transition-state theory on optB88-vdW//r2SCAN+rVV10 gives tricarbonyl(trimethylenemethane)ruthenium adsorbed on a full inhibitor layer of ethanol (bound by EtOH + OH* → C2H5O* + H2O; 5.9 per nm²), less one molecule per cell, on amorphous HfO$_2$ film surface with an areal OH density of 6.7/nm² (surface cell area 1.19 nm², p = 10 Pa) (remark: not checked against measurements; one patch of a glass that a learned potential made; with estimated vibrations) a log10 of the equilibrium fractional coverage of the molecular (non-dissociated) precursor state at 250 °C, ignoring its reactions of -6.7.
r2SCAN+rVV10 predicts that the reaction [C4H9S]* + MoCl5 → Cl* + [C4H9S]MoCl4 at a full inhibitor layer of butanethiol (bound by BuSH + OH* → C4H9S* + H2O; 2.7 per nm²), less one molecule per cell, on amorphous TiO2 with 4.1 OH per nm² (1.46 nm² cell) (remark: not checked against measurements; from a constrained structure, not a true saddle; one patch of a glass that a learned potential made; the products lie above the transition state) has an E$_{TS}$ − E(separated reactants) of -1.46 eV.
B3LYP-D4/C-PCM with 12 explicit outer waters gives the aqueous [Ru(CH$_3$S)(H$_2$O)$_5$]²⁺ ion (octahedral, doublet, ligand bound by 1 thiol S; ligand, in any protonation state: methanethiolate) a mean bond length from Ru to the ligand's thiol S of 2.228 Å, an average ruthenium–water bond length of 2.132 angstrom, a number of H-bonds donated to outer-shell waters of 10 and a number of HOH···solute hydrogen bonds from the outer waters of 4.
RPBE//rev-vdW-DF2 predicts that the reaction CH3CH(CH3)NCHCHNC(CH2)CH3* → CH3CH(CH3)NCHCHNC(CH)CH3* + H* on Al/Ni-terminated NiAl(110) (remark: not checked against measurements) has a surface reaction energy ΔE, each adsorbate in its own cell of 0.05 eV.